Computed values

Ca2YMg9 [R-3m] by r2SCAN => D(EF) 0.56 per eV per atom